UCo2Zn20 (Fd-3m): theory against experiment

Band gap. Calculations give 0.00 eV with DFT (r2SCAN). Measurements give 0 eV (a metal, no gap).